Computed values

Q: What does DFT-HSE06 give for IrCoCuAl₃ (space group P4mm, No. 99)?
A: The calculated band gap is 0.00 eV.

Task: estimate the DD-r2SCANH result for Al₃P₂As (space group Imm2, No. 44) ((001) plane strained biaxially by +1.6%, remaining dimensions unchanged).
Answer: calculated band gap 2.35 eV

Task: estimate the HSEsol result for NbW (space group Cmmm, No. 65).
Answer: calculated band gap 0.00 eV

Q: What does DFT-HSE06 give for AgPdSn₂ (space group P4/mmm, No. 123)?
A: The calculated band gap is 0.00 eV.